First-principles data

With DFT-r2SCAN, we obtain for Bi at the Σ11 (332)[1-10] symmetric tilt grain boundary in fcc Cu (substituting for Cu 3.6 Å from the boundary plane, one solute atom per 1.20 nm²) (remark: this method missed its lab check) a segregation energy from a substitutional site in bulk Cu (negative if bound) of -0.61 eV.